Formula; Case; Theory; Result
CH3C(CH3)C(CH3)CH3 adsorbed on Al/Ru-terminated RuAl(110); -; rev-vdW-DF2; "shortest bond from adsorbate C to surface Ru 2.27 Å; longest C-C bond length within the adsorbate 1.52 Å"
Ru(cymene)(chd) adsorbed on Ru(0001) precovered with 5.0 O per nm²; 1.59 nm² cell, chd: 1,3-cyclohexadiene, cymene: p-cymene; rev-vdW-DF2; "shortest bond from adsorbate C to surface Ru 2.41 Å; shortest bond from adsorbate H to surface Ru 1.98 Å; longest Ru-C bond length within the adsorbate 2.25 Å; longest C-C bond length within the adsorbate 1.54 Å; C-H bond length within the adsorbate 1.15 Å"